DFT results

When D019 Ti3Sn (P63/mmc) is calculated with BLYP, the density of states within about 0.2 eV of the Fermi level is 1.067 states/eV per atom.
We ran r²SCAN on L12 scandium trialuminide (Pm-3m, cubic) (under 10 GPa) and found that its density of states within about 0.2 eV of the Fermi level is 0.264 states/eV per atom, its mean Fermi velocity is 8.615 10⁵ m/s, its Drude plasma energy (mean over directions) is 6.143 eV and its resistivity times mean free path, ρλ (mean over directions) is 12.56 10⁻¹⁶ Ω m².
We ran AM05 on fcc silver ([110], [001] shear strain component = +4.5%) and found that its density of states within about 0.2 eV of the Fermi level is 0.260 states/eV per atom, its mean Fermi velocity is 14.16 10⁵ m/s, its Drude plasma energy (mean over directions) is 9.213 eV, its resistivity times mean free path, ρλ (mean over directions) is 8.360 10⁻¹⁶ Ω m² and its shear stress is 1.873 GPa. Experiment gives unstrained Ag (Fm-3m) a plasma energy of 9.2 eV (Drude plasma energy).
We ran PBE+rVV10L on AlCu (Pmmn, orthorhombic) and found that its density of states within about 0.2 eV of the Fermi level is 0.263 states/eV per atom and its mean Fermi velocity is 8.022 10⁵ m/s.
When NbTiTaN3 (I4mm, tetragonal) is calculated with GGA-PBEsol, the density of states within about 0.2 eV of the Fermi level is 0.428 states/eV per atom, the shear modulus (Hill average) is 172.6 GPa, the Young's modulus (Hill average) is 440.9 GPa, the elastic constant C11 is 551.3 GPa, the elastic constant C12 is 310.8 GPa and the elastic constant C13 is 124.8 GPa.
We ran GGA-PBE on Mo2Ta (I4/mmm, tetragonal) and found that its density of states within about 0.2 eV of the Fermi level is 0.430 states/eV per atom and its mean Fermi velocity is 7.833 10⁵ m/s.
When face-centered cubic platinum is calculated with WC, the density of states within about 0.2 eV of the Fermi level is 1.828 states/eV per atom, the mean Fermi velocity is 4.325 10⁵ m/s, the Drude plasma energy (mean over directions) is 8.700 eV and the resistivity times mean free path, ρλ (mean over directions) is 3.497 10⁻¹⁶ Ω m². When it is measured, the plasma energy is 5.15 eV (fcc, optical).
When cubic ReO3 (Pm-3m) (+1.2% biaxial strain in the (001) plane) is calculated with GGA-PBE (remark: doubtful), the density of states within about 0.2 eV of the Fermi level is 0.223 states/eV per atom.